Simulation summary

Within hybrid DFT (HSE06), melilite-type Ba2MgGe2O7(001) (2 Ba termination above 2 O, from the bulk band edges) is found to have an IP of 4.36 eV.
The (100) face of gold gallium telluride AuGa5Te8 (C2, #5) (a half layer of Te termination above Ga, from the bulk band edges) was studied in hybrid DFT (HSE06), where its IP equals 5.19 eV.
The (20-1) surface of Zn2Sn2AsP3 (C2) (ending in half a plane of As over Sn, from the bulk band edges) was studied in DFT (r2SCAN), where its IP equals 4.84 eV.
Within DFT (r2SCAN), Sr2H3I(10-11) (P-3m1, #164) (a half layer of H termination above H and Sr2I, from the bulk band edges) is found to have an IP of 4.07 eV.
The (100) surface of SrLa3MgAlO8 (Amm2) (ending in half a plane of O over SrLaAlO2, from the bulk band edges) was studied in DFT (r2SCAN), where its IP equals 5.79 eV.
Within hybrid DFT (HSE06), the (10-1) face of cadmium zinc oxide Cd5ZnO6 (C2/m, #12) (O termination above Cd5ZnO4, from the bulk band edges) is found to have an IP of 5.44 eV.
Within hybrid DFT (HSE06), rock-salt PbTe(111) (a half layer of Pb termination above Te, from the bulk band edges) is found to have an IP of 4.31 eV. Experiment gives PbTe (Fm-3m) an ionisation energy of 4.9 eV (photoemission threshold).
Within hybrid DFT (HSE06), the (100) face of barium silver telluride BaAg4Te3 (P4/mmm, #123) (a half layer of Ag2Te2 termination above BaAg2Te, from the bulk band edges) is found to have an IP of 5.29 eV.
Within hybrid DFT (HSE06), C6H2Cl3OTl(20-1) (C2/c, #15) (Cl termination above TlHOCl, from the bulk band edges) is found to have an IP of 5.41 eV.
Within DFT (r2SCAN), the (111) surface of Zn3P2S8 (P-4n2) (ending in 4 S over 3 Zn, from the bulk band edges) is found to have an IP of 6.27 eV.
Within hybrid DFT (HSE06), the (10-14) face of yttrium scandium nitride YScN2 (R-3m, #166) (YScN2 termination above YScN2, from the bulk band edges) is found to have an IP of 3.82 eV.
The (010) face of lanthanum bismuth selenide La3BiSe6 (Cmc21, #36) (3 Se termination above Bi, from the bulk band edges) was studied in r²SCAN+rVV10, where its IP equals 6.19 eV.
The (100) surface of CaSnO2S (P4mm) (ending in CaO over SnOS, from the bulk band edges) was studied in DFT (r2SCAN), where its IP equals 4.20 eV.
Within DFT (r2SCAN), the (111) face of strontium calcium oxide SrCa5O6 (C2/m, #12) (SrCaO2 termination above Ca2O2, from the bulk band edges) is found to have an IP of 3.98 eV.
Ga4SnSb2Se(101) (I-42m, #121) (a half layer of Se termination above Ga, from the bulk band edges) was studied in r²SCAN+rVV10, where its IP equals 4.89 eV.
The (001) face of Na(H3PO4)(HSO4) (P21, #4) (O termination above Na, from the bulk band edges) was studied in r²SCAN+rVV10, where its IP equals 7.87 eV.
The (10-10) face of thallium scandium molybdenum oxide TlScMo2O8 (P-3m1, #164) (O (out of MoO2) termination above MoO (out of MoO2) and 2 O, from the bulk band edges) was studied in hybrid DFT (HSE06), where its IP equals 9.85 eV.
The (100) face of platinum selenide PtSe (P42/mmc, #131) (a half layer of PtSe2 termination above Pt, from the bulk band edges) was studied in hybrid DFT (HSE06), where its IP equals 6.22 eV.
The (100) face of magnesium copper phosphide MgCuP (Pnma, #62) (Mg termination above Cu, from the bulk band edges) was studied in hybrid DFT (HSE06), where its IP equals 2.73 eV.
The (112) face of silver copper oxide Ag2Cu2O3 (I41/amd, #141) (a half layer of AgCuO2 termination above AgCuO, from the bulk band edges) was studied in DFT (r2SCAN), where its IP equals 5.37 eV.
Within r²SCAN+rVV10, Nb3Se5Cl7(100) (P21/m, #11) (2 Cl termination above Se, Nb and Se2Cl, from the bulk band edges) is found to have an IP of 6.04 eV.
The (001) face of tin selenide SnSe5 (C2/m, #12) (Se termination above Sn, from the bulk band edges) was studied in r²SCAN+rVV10, where its IP equals 6.26 eV.
The (111) face of copper gallium aluminum selenide Cu3GaAl2Se6 (C2, #5) (3 Cu termination above 3 Se, 3 Cu, 3 Se and 3 Al, from the bulk band edges) was studied in hybrid DFT (HSE06), where its IP equals 5.73 eV.
The (114) surface of CuAl3As2Se2 (P-4m2) (ending in CuAl3As2Se2 over CuAl3As2Se2, from the bulk band edges) was studied in DFT (r2SCAN), where its IP equals 5.04 eV.